Relaxed structures from a DFT study of Ti on Al's site next to Zr on Al's site in AlN (P63mc)

They can include metastable forms and reference structures, such as a clean host or a free molecule. Learned potentials proposed many of the starting structures, and made any amorphous part.

A periodic cell (Al148N150TiZr, charge +1, net moment 1 μB), relaxed in r2SCAN:
300
Lattice="15.5355 0 0 -7.7677 13.4541 0 0 0 14.9367" pbc="T T T"
Al 1.558 4.489 0
Al 4.654 4.489 0
Al -0.004 7.17 0.001
Al 3.106 7.171 0.002
Al 6.215 7.17 0.001
Al 1.526 9.823 0.008
Al 4.685 9.823 0.008
Al -4.662 9.866 -0.001
Al -1.564 9.862 0
Al 7.775 9.862 0
Al -6.201 12.559 0.002
Al -3.123 12.559 0.002
Al -0.055 12.562 0.007
Al 6.266 12.562 0.007
N 9.15 1.878 1.844
N 12.596 1.878 1.844
N 0.041 1.799 1.897
N 3.106 1.797 1.898
N 6.171 1.799 1.897
N -1.529 4.512 1.897
N 1.558 4.487 1.899
N 4.653 4.487 1.899
N 7.74 4.512 1.897
N 10.873 4.473 1.897
N -3.108 7.173 1.901
N -0.001 7.168 1.901
N 3.106 7.168 1.901
N 6.213 7.168 1.901
N 9.32 7.173 1.901
N 1.53 9.815 1.902
N 4.681 9.815 1.902
N -4.662 9.865 1.901
N -1.558 9.862 1.903
N 7.77 9.862 1.903
N 3.106 12.329 1.908
N -6.212 12.557 1.904
N -3.112 12.557 1.904
N -0.003 12.555 1.909
N 6.214 12.555 1.909
Zr 10.873 0.881 2.318
Al 1.573 0.895 2.496
Al 4.639 0.895 2.496
Al 7.684 0.895 2.501
Al 14.062 0.895 2.501
Al 0.013 3.594 2.49
Al 3.106 3.589 2.491
Al 6.198 3.594 2.49
Al 9.28 3.647 2.494
Al 12.467 3.647 2.494
Al -1.549 6.291 2.496
Al 1.553 6.276 2.492
Al 4.658 6.276 2.492
Al 7.761 6.291 2.496
Al 10.873 6.283 2.489
Al -0.02 8.945 2.501
Al 6.231 8.945 2.501
Al -3.113 8.967 2.492
Al 3.106 8.952 2.496
Al 9.325 8.967 2.492
Al 1.505 11.574 2.514
Al 4.706 11.574 2.514
Al -4.662 11.655 2.495
Al -1.57 11.651 2.498
Al 7.781 11.651 2.498
N 1.555 0.894 4.394
N 4.656 0.894 4.394
N 7.761 0.894 4.394
N 10.873 0.89 4.428
N 13.986 0.894 4.394
N -0.001 3.586 4.39
N 3.106 3.586 4.391
N 6.212 3.586 4.39
N 9.317 3.586 4.388
N 12.43 3.586 4.388
N -1.556 6.278 4.394
N 1.551 6.278 4.392
N 4.66 6.278 4.392
N 7.767 6.278 4.394
N 10.873 6.273 4.388
N -3.11 8.967 4.391
N -0.006 8.964 4.399
N 3.106 8.968 4.397
N 6.217 8.964 4.399
N 9.321 8.967 4.391
N 1.543 11.648 4.404
N 4.668 11.648 4.404
N -4.662 11.657 4.392
N -1.557 11.658 4.395
N 7.768 11.658 4.395
Al 0.008 1.796 4.988
Al 3.106 1.795 4.986
Al 6.203 1.796 4.988
Al 9.3 1.802 5.004
Al 12.447 1.802 5.004
Al -1.548 4.487 4.986
Al 1.554 4.484 4.981
Al 4.657 4.484 4.981
Al 7.76 4.487 4.986
Al 10.873 4.485 4.984
Al -3.11 7.174 4.982
Al -0.001 7.171 4.987
Al 3.106 7.171 4.983
Al 6.213 7.171 4.987
Al 9.321 7.174 4.982
Al -4.662 9.864 4.983
Al -1.559 9.862 4.986
Al 1.548 9.852 4.997
Al 4.663 9.852 4.997
Al 7.77 9.862 4.986
Al 3.106 12.526 5.001
Al -6.212 12.555 4.985
Al -3.112 12.555 4.985
Al -0.008 12.552 4.995
Al 6.219 12.552 4.995
N -0.001 1.793 6.884
N 3.106 1.794 6.882
N 6.213 1.793 6.884
N 9.319 1.793 6.893
N 12.428 1.793 6.893
N -1.556 4.483 6.882
N 1.552 4.484 6.879
N 4.659 4.484 6.879
N 7.767 4.483 6.882
N 10.873 4.481 6.881
N -3.109 7.174 6.88
N -0.001 7.174 6.883
N 3.106 7.174 6.881
N 6.213 7.174 6.883
N 9.321 7.174 6.88
N -4.662 9.865 6.881
N -1.556 9.865 6.883
N 1.552 9.865 6.894
N 4.66 9.865 6.894
N 7.768 9.865 6.883
N -6.215 12.556 6.882
N -3.109 12.556 6.882
N 0 12.556 6.892
N 3.106 12.551 6.895
N 6.211 12.556 6.892
Al 1.554 0.896 7.471
Al 4.657 0.896 7.471
Al 7.761 0.897 7.48
Al 10.873 0.892 7.483
Al 13.985 0.897 7.48
Al 0.001 3.589 7.471
Al 3.106 3.588 7.47
Al 6.21 3.589 7.471
Al 9.319 3.59 7.478
Al 12.428 3.59 7.478
Al -1.556 6.279 7.47
Al 1.553 6.277 7.471
Al 4.659 6.277 7.471
Al 7.767 6.279 7.47
Al 10.873 6.279 7.469
Al -3.11 8.968 7.471
Al -0.005 8.966 7.474
Al 3.106 8.964 7.476
Al 6.217 8.966 7.474
Al 9.322 8.968 7.471
Al -4.662 11.658 7.471
Al -1.559 11.657 7.472
Al 1.552 11.657 7.488
Al 4.659 11.657 7.488
Al 7.771 11.657 7.472
N 1.553 0.897 9.369
N 4.658 0.897 9.369
N 7.765 0.9 9.378
N 10.873 0.894 9.392
N 13.982 0.9 9.378
N 0.001 3.59 9.368
N 3.106 3.589 9.369
N 6.211 3.59 9.368
N 9.319 3.588 9.376
N 12.427 3.588 9.376
N -1.556 6.28 9.367
N 1.553 6.279 9.369
N 4.659 6.279 9.369
N 7.767 6.28 9.367
N 10.873 6.28 9.367
N -3.109 8.969 9.369
N -0.004 8.97 9.371
N 3.106 8.967 9.373
N 6.215 8.97 9.371
N 9.321 8.969 9.369
N -4.662 11.659 9.368
N -1.558 11.659 9.369
N 1.557 11.664 9.396
N 4.654 11.664 9.396
N 7.769 11.659 9.369
Al 0.005 1.798 9.957
Al 3.106 1.796 9.956
Al 6.206 1.798 9.957
Al 9.316 1.798 9.966
Al 12.431 1.798 9.966
Al -1.55 4.489 9.954
Al 1.554 4.486 9.958
Al 4.657 4.486 9.958
Al 7.761 4.489 9.954
Al 10.873 4.491 9.956
Al -3.109 7.177 9.957
Al -0.001 7.174 9.956
Al 3.106 7.173 9.96
Al 6.213 7.174 9.956
Al 9.32 7.177 9.957
Al -4.662 9.866 9.958
Al -1.558 9.866 9.959
Al 1.551 9.858 9.957
Al 4.661 9.858 9.957
Al 7.769 9.866 9.959
Al -6.212 12.557 9.957
Al -3.112 12.557 9.957
Al -0.012 12.558 9.955
Al 3.106 12.561 9.994
Al 6.223 12.558 9.955
N 0.007 1.8 11.855
N 3.106 1.798 11.855
N 6.205 1.8 11.855
N 9.312 1.802 11.873
N 12.434 1.802 11.873
N -1.546 4.492 11.851
N 1.555 4.488 11.857
N 4.657 4.488 11.857
N 7.757 4.492 11.851
N 10.873 4.493 11.853
N -3.108 7.178 11.856
N 0 7.175 11.854
N 3.106 7.177 11.861
N 6.211 7.175 11.854
N 9.32 7.178 11.856
N -4.662 9.867 11.858
N -1.557 9.867 11.859
N 1.55 9.857 11.855
N 4.661 9.857 11.855
N 7.768 9.867 11.859
N -6.211 12.559 11.856
N -3.113 12.559 11.856
N -0.017 12.56 11.851
N 3.106 12.566 11.947
N 6.229 12.56 11.851
Al 1.558 0.898 12.443
Al 4.653 0.898 12.443
Al 7.748 0.897 12.433
Al 13.999 0.897 12.433
Al 0.004 3.593 12.443
Al 3.106 3.59 12.445
Al 6.208 3.593 12.443
Al 9.312 3.613 12.432
Al 12.435 3.613 12.432
Al -1.553 6.285 12.442
Al 1.552 6.28 12.446
Al 4.659 6.28 12.446
Al 7.764 6.285 12.442
Al 10.873 6.287 12.446
Al -3.111 8.97 12.447
Al -0.009 8.963 12.444
Al 3.106 8.967 12.446
Al 6.22 8.963 12.444
Al 9.322 8.97 12.447
Al 1.512 11.641 12.421
Al 4.699 11.641 12.421
Al -4.662 11.66 12.446
Al -1.569 11.659 12.447
Al 7.781 11.659 12.447
Al 10.873 0.942 12.468
N 1.561 0.896 14.343
N 4.651 0.896 14.343
N 7.741 0.895 14.333
N 14.006 0.895 14.333
N 0.003 3.593 14.346
N 3.106 3.589 14.346
N 6.208 3.593 14.346
N 9.303 3.637 14.327
N 12.444 3.637 14.327
N -1.554 6.289 14.341
N 1.552 6.281 14.347
N 4.659 6.281 14.347
N 7.765 6.289 14.341
N 10.873 6.287 14.347
N -3.112 8.969 14.347
N -0.018 8.954 14.343
N 6.229 8.954 14.343
N 9.324 8.969 14.347
N 1.442 11.611 14.324
N 4.769 11.611 14.324
N -4.662 11.658 14.346
N -1.582 11.657 14.349
N 7.793 11.657 14.349
N 10.873 1.03 14.406
N 3.106 8.976 14.351
Ti 3.106 12.486 14.806
Al 0.023 1.802 14.932
Al 3.106 1.798 14.935
Al 6.188 1.802 14.932
Al 9.245 1.864 14.879
Al 12.501 1.864 14.879
Al -1.537 4.51 14.933
Al 7.748 4.51 14.933
Al 10.873 4.498 14.925
Al -3.108 7.179 14.935
Al 9.319 7.179 14.935

A periodic cell (Al148N150TiZr, net moment 2 μB), relaxed in r2SCAN:
300
Lattice="15.5355 0 0 -7.7677 13.4541 0 0 0 14.9367" pbc="T T T"
Al 3.106 1.798 0
Al 1.558 4.489 0.001
Al 4.655 4.489 0.001
Al -0.002 7.173 0.002
Al 3.106 7.176 0.005
Al 6.215 7.173 0.002
Al 1.529 9.837 0.016
Al 4.683 9.837 0.016
Al -4.661 9.868 0
Al -1.557 9.867 0.001
Al 7.77 9.867 0.001
Al -6.204 12.56 0.003
Al -3.118 12.56 0.003
Al -0.03 12.562 0.017
Al 6.242 12.562 0.017
N 9.123 1.907 1.836
N 12.626 1.907 1.836
N 0.046 1.798 1.896
N 3.106 1.796 1.899
N 6.166 1.798 1.896
N -1.528 4.519 1.897
N 1.559 4.486 1.9
N 4.654 4.486 1.9
N 7.741 4.519 1.897
N 10.874 4.479 1.894
N -3.108 7.176 1.901
N -0.004 7.163 1.902
N 3.106 7.164 1.904
N 6.217 7.163 1.902
N 9.321 7.176 1.901
N 1.519 9.794 1.908
N 4.694 9.794 1.908
N -4.661 9.866 1.902
N -1.56 9.862 1.906
N 7.773 9.862 1.906
N -6.209 12.556 1.905
N -3.114 12.556 1.905
N -0.006 12.553 1.919
N 6.219 12.553 1.919
N 3.106 12.226 1.965
Zr 10.874 0.812 2.138
Al 1.572 0.894 2.496
Al 4.641 0.894 2.496
Al 7.697 0.902 2.499
Al 14.051 0.902 2.499
Al 0.009 3.592 2.487
Al 3.106 3.587 2.49
Al 6.204 3.592 2.487
Al 9.284 3.639 2.494
Al 12.464 3.639 2.494
Al -1.551 6.289 2.497
Al 1.553 6.275 2.492
Al 4.66 6.275 2.492
Al 7.764 6.289 2.497
Al 10.874 6.281 2.486
Al -0.023 8.938 2.503
Al 6.236 8.938 2.503
Al -3.113 8.968 2.492
Al 3.106 8.954 2.496
Al 9.326 8.968 2.492
Al 1.5 11.559 2.526
Al 4.713 11.559 2.526
Al -4.661 11.656 2.495
Al -1.567 11.653 2.5
Al 7.78 11.653 2.5
N 1.557 0.894 4.396
N 4.656 0.894 4.396
N 7.757 0.892 4.393
N 10.874 0.875 4.378
N 13.991 0.892 4.393
N 0 3.585 4.389
N 3.106 3.585 4.391
N 6.213 3.585 4.389
N 9.318 3.588 4.388
N 12.43 3.588 4.388
N -1.557 6.276 4.396
N 1.551 6.275 4.393
N 4.661 6.275 4.393
N 7.77 6.276 4.396
N 10.874 6.275 4.387
N -3.111 8.966 4.392
N -0.01 8.957 4.403
N 3.106 8.963 4.4
N 6.223 8.957 4.403
N 9.324 8.966 4.392
N 1.529 11.632 4.419
N 4.683 11.632 4.419
N -4.661 11.656 4.394
N -1.561 11.655 4.398
N 7.774 11.655 4.398
Al 0.004 1.794 4.985
Al 3.106 1.794 4.985
Al 6.209 1.794 4.985
Al 9.327 1.782 4.964
Al 12.422 1.782 4.964
Al -1.552 4.482 4.983
Al 1.554 4.482 4.98
Al 4.659 4.482 4.98
Al 7.765 4.482 4.983
Al 10.874 4.481 4.978
Al -3.11 7.173 4.981
Al -0.003 7.167 4.988
Al 3.106 7.169 4.983
Al 6.216 7.167 4.988
Al 9.323 7.173 4.981
Al 1.547 9.847 5.001
Al 4.666 9.847 5.001
Al -4.661 9.863 4.983
Al -1.559 9.861 4.987
Al 7.772 9.861 4.987
Al 3.106 12.536 4.959
Al -6.211 12.554 4.985
Al -3.111 12.554 4.985
Al -0.007 12.55 4.991
Al 6.22 12.55 4.991
N 0.001 1.793 6.882
N 3.106 1.794 6.882
N 6.212 1.793 6.882
N 9.322 1.79 6.873
N 12.427 1.79 6.873
N -1.554 4.483 6.88
N 1.554 4.483 6.879
N 4.659 4.483 6.879
N 7.766 4.483 6.88
N 10.874 4.483 6.877
N -3.109 7.175 6.88
N -0.001 7.171 6.886
N 3.106 7.171 6.882
N 6.214 7.171 6.886
N 9.322 7.175 6.88
N -4.661 9.865 6.882
N -1.556 9.864 6.885
N 1.552 9.858 6.898
N 4.661 9.858 6.898
N 7.769 9.864 6.885
N 3.106 12.548 6.876
N -6.213 12.556 6.883
N -3.109 12.556 6.883
N -0.002 12.555 6.891
N 6.215 12.555 6.891
Al 1.554 0.896 7.47
Al 4.659 0.896 7.47
Al 7.767 0.898 7.467
Al 10.874 0.888 7.462
Al 13.981 0.898 7.467
Al 0.001 3.588 7.468
Al 3.106 3.588 7.469
Al 6.212 3.588 7.468
Al 9.321 3.584 7.463
Al 12.427 3.584 7.463
Al -1.556 6.277 7.468
Al 1.553 6.276 7.471
Al 4.659 6.276 7.471
Al 7.769 6.277 7.468
Al 10.874 6.278 7.467
Al -3.109 8.968 7.472
Al -0.005 8.965 7.475
Al 3.106 8.962 7.478
Al 6.217 8.965 7.475
Al 9.322 8.968 7.472
Al -4.661 11.658 7.472
Al -1.557 11.658 7.472
Al 1.557 11.659 7.475
Al 4.656 11.659 7.475
Al 7.77 11.658 7.472
N 1.554 0.897 9.367
N 4.658 0.897 9.367
N 7.766 0.901 9.367
N 10.874 0.895 9.378
N 13.983 0.901 9.367
N 0.002 3.59 9.364
N 3.106 3.589 9.368
N 6.21 3.59 9.364
N 9.32 3.59 9.364
N 12.429 3.59 9.364
N -1.555 6.282 9.366
N 1.554 6.279 9.37
N 4.659 6.279 9.37
N 7.768 6.282 9.366
N 10.874 6.282 9.365
N -3.109 8.971 9.37
N -0.003 8.97 9.372
N 3.106 8.967 9.373
N 6.216 8.97 9.372
N 9.321 8.971 9.37
N -4.661 11.66 9.37
N -1.557 11.659 9.368
N 1.56 11.665 9.386
N 4.653 11.665 9.386
N 7.77 11.659 9.368
Al -1.55 4.489 9.949
Al 7.763 4.489 9.949
Al 10.874 4.49 9.947
Al 0.004 1.798 9.952
Al 3.106 1.796 9.956
Al 6.209 1.798 9.952
Al 9.318 1.799 9.954
Al 12.431 1.799 9.954
Al 1.554 4.487 9.958
Al 4.659 4.487 9.958
Al -3.108 7.178 9.957
Al 0 7.176 9.957
Al 3.106 7.175 9.963
Al 6.213 7.176 9.957
Al 9.321 7.178 9.957
Al -4.661 9.867 9.96
Al -1.556 9.868 9.961
Al 1.553 9.863 9.957
Al 4.66 9.863 9.957
Al 7.769 9.868 9.961
Al -6.214 12.558 9.958
Al -3.109 12.558 9.958
Al -0.006 12.559 9.951
Al 3.106 12.565 9.992
Al 6.219 12.559 9.951
N 0.008 1.801 11.849
N 6.205 1.801 11.849
N -1.544 4.496 11.844
N 7.756 4.496 11.844
N 10.874 4.496 11.844
N -0.013 12.561 11.845
N 6.226 12.561 11.845
N 3.106 1.799 11.854
N 9.31 1.81 11.857
N 12.439 1.81 11.857
N 1.556 4.489 11.857
N 4.657 4.489 11.857
N -3.107 7.18 11.855
N 0.002 7.178 11.854
N 3.106 7.179 11.862
N 6.211 7.178 11.854
N 9.32 7.18 11.855
N -4.661 9.869 11.859
N -1.555 9.87 11.86
N 1.552 9.861 11.853
N 4.661 9.861 11.853
N 7.768 9.87 11.86
N -6.212 12.56 11.856
N -3.111 12.56 11.856
N 3.106 12.578 11.944
Al 1.557 0.9 12.443
Al 4.655 0.9 12.443
Al 7.751 0.898 12.429
Al 13.997 0.898 12.429
Al 0.003 3.593 12.443
Al 3.106 3.591 12.446
Al 6.21 3.593 12.443
Al 9.312 3.615 12.428
Al 12.436 3.615 12.428
Al -1.551 6.286 12.442
Al 1.553 6.282 12.448
Al 4.66 6.282 12.448
Al 7.764 6.286 12.442
Al 10.874 6.288 12.445
Al -3.108 8.973 12.449
Al -0.004 8.967 12.448
Al 6.217 8.967 12.448
Al 9.321 8.973 12.449
Al 1.518 11.647 12.44
Al 4.695 11.647 12.44
Al -4.661 11.663 12.448
Al 10.874 0.958 12.459
Al 3.106 8.972 12.452
Al -1.562 11.663 12.453
Al 7.775 11.663 12.453
N 1.563 0.898 14.342
N 4.65 0.898 14.342
N 7.735 0.895 14.322
N 14.014 0.895 14.322
N 0.004 3.594 14.345
N 3.106 3.59 14.346
N 6.209 3.594 14.345
N 9.298 3.648 14.318
N 12.45 3.648 14.318
N -1.551 6.293 14.339
N 1.553 6.281 14.348
N 4.659 6.281 14.348
N 7.764 6.293 14.339
N 10.874 6.291 14.345
N -3.11 8.973 14.348
N -0.016 8.953 14.344
N 6.229 8.953 14.344
N 9.323 8.973 14.348
N 1.439 11.604 14.327
N 4.774 11.604 14.327
N -4.661 11.66 14.348
N 10.874 1.09 14.379
N 3.106 8.975 14.355
N -1.577 11.663 14.353
N 7.79 11.663 14.353
Ti 3.106 12.57 14.837
Al 0.022 1.8 14.933
Al 6.191 1.8 14.933
Al 9.23 1.871 14.885
Al 12.518 1.871 14.885
Al -1.537 4.513 14.935
Al 7.75 4.513 14.935
Al 10.874 4.496 14.922
Al -3.106 7.181 14.934
Al 9.319 7.181 14.934

A periodic cell (Al148N150TiZr, charge -1, net moment 1 μB), relaxed in r2SCAN:
300
Lattice="15.5355 0 0 -7.7677 13.4541 0 0 0 14.9367" pbc="T T T"
Al 0.013 1.801 0.011
Al 3.106 1.8 0.006
Al 6.2 1.801 0.011
Al 9.273 1.895 0.042
Al 12.475 1.895 0.042
Al -1.529 4.517 0.014
Al 1.559 4.489 0.003
Al 4.654 4.489 0.003
Al 7.742 4.517 0.014
Al 10.874 4.488 0.003
Al -3.108 7.176 0.002
Al -0.003 7.167 0.008
Al 6.216 7.167 0.008
Al 9.32 7.176 0.002
Al 1.516 9.828 0.001
Al 4.697 9.828 0.001
Al -4.661 9.867 0
Al -6.194 12.561 0.008
Al -3.128 12.561 0.008
Al -0.069 12.553 0.008
Al 6.282 12.553 0.008
N 0.011 1.803 1.911
N 3.106 1.8 1.906
N 6.202 1.803 1.911
N 9.289 1.827 1.937
N 12.46 1.827 1.937
N -1.542 4.5 1.916
N 1.557 4.491 1.904
N 4.656 4.491 1.904
N 7.755 4.5 1.916
N 10.874 4.491 1.911
N -3.106 7.179 1.904
N 0.002 7.178 1.908
N 3.106 7.181 1.897
N 6.211 7.178 1.908
N 9.319 7.179 1.904
N -4.661 9.869 1.902
N -1.557 9.869 1.9
N 1.548 9.865 1.899
N 4.664 9.865 1.899
N 7.77 9.869 1.9
N -6.209 12.562 1.909
N -3.114 12.562 1.909
N -0.016 12.564 1.906
N 3.106 12.582 1.905
N 6.229 12.564 1.906
Al 10.874 0.907 2.442
Al 1.557 0.901 2.496
Al 4.656 0.901 2.496
Al 7.76 0.903 2.499
Al 13.989 0.903 2.499
Al 0.004 3.595 2.497
Al 3.106 3.593 2.494
Al 6.208 3.595 2.497
Al 9.314 3.607 2.51
Al 12.434 3.607 2.51
Al -1.551 6.288 2.499
Al 1.556 6.284 2.491
Al 4.657 6.284 2.491
Al 7.764 6.288 2.499
Al 10.874 6.283 2.491
Al -3.108 8.972 2.489
Al -0.001 8.976 2.49
Al 3.106 8.979 2.483
Al 6.214 8.976 2.49
Al 9.321 8.972 2.489
Al -4.661 11.661 2.496
Al -1.558 11.662 2.493
Al 1.572 11.682 2.458
Al 4.641 11.682 2.458
Al 7.77 11.662 2.493
N 1.556 0.899 4.394
N 4.657 0.899 4.394
N 7.762 0.9 4.401
N 10.874 0.914 4.378
N 13.986 0.9 4.401
N 0.003 3.592 4.396
N 3.106 3.59 4.394
N 6.21 3.592 4.396
N 9.318 3.6 4.408
N 12.43 3.6 4.408
N -1.554 6.284 4.397
N 1.554 6.28 4.391
N 4.659 6.28 4.391
N 7.767 6.284 4.397
N 10.874 6.284 4.392
N -3.109 8.97 4.389
N -0.003 8.971 4.389
N 3.106 8.971 4.385
N 6.216 8.971 4.389
N 9.322 8.97 4.389
N -4.661 11.66 4.394
N -1.559 11.66 4.392
N 1.549 11.663 4.379
N 4.663 11.663 4.379
N 7.772 11.66 4.392
Al 0.002 1.797 4.981
Al 3.106 1.796 4.984
Al 6.211 1.797 4.981
Al 9.327 1.795 4.976
Al 12.421 1.795 4.976
Al -1.551 4.489 4.986
Al 1.554 4.488 4.983
Al 4.659 4.488 4.983
Al 7.763 4.489 4.986
Al 10.874 4.492 4.987
Al -3.109 7.178 4.982
Al 0.001 7.179 4.978
Al 3.106 7.18 4.976
Al 6.212 7.179 4.978
Al 9.321 7.178 4.982
Al -4.661 9.866 4.979
Al -1.556 9.867 4.976
Al 1.553 9.875 4.967
Al 4.66 9.875 4.967
Al 7.769 9.867 4.976
Al -6.214 12.559 4.979
Al -3.109 12.559 4.979
Al 0.001 12.556 4.971
Al 3.106 12.57 4.95
Al 6.212 12.556 4.971
N 0.004 1.796 6.877
N 3.106 1.795 6.882
N 6.209 1.796 6.877
N 9.326 1.79 6.887
N 12.423 1.79 6.887
N -1.551 4.484 6.883
N 1.554 4.484 6.882
N 4.659 4.484 6.882
N 7.764 4.484 6.883
N 10.874 4.487 6.883
N -3.109 7.174 6.881
N 0 7.172 6.876
N 3.106 7.172 6.874
N 6.213 7.172 6.876
N 9.322 7.174 6.881
N -4.661 9.864 6.878
N -1.558 9.863 6.872
N 1.551 9.864 6.868
N 4.662 9.864 6.868
N 7.771 9.863 6.872
N -6.212 12.558 6.877
N -3.11 12.558 6.877
N -0.004 12.554 6.871
N 3.106 12.559 6.871
N 6.217 12.554 6.871
Al 1.553 0.897 7.47
Al 4.66 0.897 7.47
Al 7.763 0.895 7.457
Al 10.874 0.887 7.493
Al 13.985 0.895 7.457
Al 0.001 3.586 7.473
Al 3.106 3.588 7.473
Al 6.212 3.586 7.473
Al 9.321 3.587 7.468
Al 12.427 3.587 7.468
Al -1.554 6.277 7.469
Al 1.553 6.278 7.468
Al 4.659 6.278 7.468
Al 7.767 6.277 7.469
Al 10.874 6.277 7.475
Al -3.109 8.967 7.469
Al -0.003 8.967 7.458
Al 3.106 8.968 7.455
Al 6.216 8.967 7.458
Al 9.321 8.967 7.469
Al -4.661 11.659 7.467
Al -1.557 11.657 7.459
Al 1.553 11.659 7.457
Al 4.66 11.659 7.457
Al 7.77 11.657 7.459
N 7.754 0.893 9.348
N 13.994 0.893 9.348
N 3.106 8.96 9.349
N 1.556 0.894 9.367
N 4.657 0.894 9.367
N 10.874 0.875 9.429
N 0.001 3.583 9.372
N 3.106 3.586 9.371
N 6.212 3.583 9.372
N 9.32 3.59 9.362
N 12.428 3.59 9.362
N -1.557 6.275 9.365
N 1.553 6.275 9.366
N 4.66 6.275 9.366
N 7.77 6.275 9.365
N 10.874 6.273 9.373
N -3.111 8.963 9.368
N -0.012 8.958 9.351
N 6.225 8.958 9.351
N 9.324 8.963 9.368
N 1.54 11.647 9.355
N 4.672 11.647 9.355
N -4.661 11.654 9.364
N -1.566 11.651 9.354
N 7.779 11.651 9.354
Al 1.545 9.846 9.938
Al 4.668 9.846 9.938
Al -0.016 12.556 9.934
Al 6.228 12.556 9.934
Al 0.002 1.788 9.968
Al 3.106 1.791 9.961
Al 6.211 1.788 9.968
Al 9.293 1.798 9.958
Al 12.455 1.798 9.958
Al -1.553 4.483 9.961
Al 1.552 4.482 9.962
Al 4.66 4.482 9.962
Al 7.766 4.483 9.961
Al 10.874 4.475 9.965
Al -3.108 7.17 9.961
Al -0.004 7.17 9.954
Al 3.106 7.172 9.958
Al 6.217 7.17 9.954
Al 9.321 7.17 9.961
Al -4.661 9.863 9.958
Al -1.557 9.861 9.954
Al 7.77 9.861 9.954
Al 3.106 12.5 9.985
Al -6.212 12.554 9.955
Al -3.111 12.554 9.955
N 9.194 1.848 11.832
N 12.554 1.848 11.832
N 1.524 9.804 11.821
N 4.689 9.804 11.821
N -0.046 12.555 11.818
N 6.259 12.555 11.818
N 0.023 1.788 11.867
N 3.106 1.794 11.859
N 6.19 1.788 11.867
N -1.539 4.5 11.855
N 1.555 4.483 11.86
N 4.657 4.483 11.86
N 7.752 4.5 11.855
N 10.874 4.476 11.867
N -3.109 7.171 11.86
N -0.005 7.161 11.85
N 3.106 7.168 11.856
N 6.218 7.161 11.85
N 9.322 7.171 11.86
N -4.661 9.862 11.857
N -1.562 9.858 11.855
N 7.775 9.858 11.855
N 3.106 12.337 11.869
N -6.202 12.555 11.852
N -3.12 12.555 11.852
Ti 10.874 0.893 12.416
Al 0.001 3.583 12.449
Al 3.106 3.586 12.448
Al 6.212 3.583 12.449
Al 1.552 6.277 12.445
Al 4.661 6.277 12.445
Al -0.015 8.945 12.448
Al 6.228 8.945 12.448
Al -3.112 8.963 12.45
Al 3.106 8.975 12.432
Al 9.325 8.963 12.45
Al 1.466 11.594 12.396
Al 4.747 11.594 12.396
Al -4.661 11.656 12.448
Al -1.574 11.654 12.445
Al 7.787 11.654 12.445
Al 1.562 0.893 12.451
Al 4.651 0.893 12.451
Al 7.749 0.881 12.469
Al 14 0.881 12.469
Al 9.297 3.603 12.465
Al 12.451 3.603 12.465
Al -1.552 6.278 12.451
Al 7.765 6.278 12.451
Al 10.874 6.271 12.454
N 3.106 3.59 14.35
N 1.554 6.28 14.349
N 4.658 6.28 14.349
N -0.03 8.931 14.346
N 6.242 8.931 14.346
N -3.115 8.967 14.348
N 3.106 8.978 14.34
N 9.327 8.967 14.348
N 1.312 11.532 14.27
N 4.901 11.532 14.27
N -4.661 11.658 14.348
N -1.612 11.658 14.344
N 7.824 11.658 14.344
N 1.562 0.899 14.354
N 4.651 0.899 14.354
N 7.754 0.904 14.373
N 13.995 0.904 14.373
N 10.874 1.276 14.431
N 0.009 3.595 14.354
N 6.204 3.595 14.354
N 9.276 3.668 14.356
N 12.472 3.668 14.356
N -1.549 6.292 14.351
N 7.762 6.292 14.351
N 10.874 6.287 14.353
Zr 3.106 12.629 14.462
Al 3.106 7.182 14.931
Al -1.561 9.865 14.932
Al 7.774 9.865 14.932
